| Crystal | Symmetry | Method | Bulk modulus B [GPa] |
|---|---|---|---|
| TaMo2ReS8 | Pmm2 | PET-MAD-S 1.6+D3(BJ) (machine-learned potential) | 58 |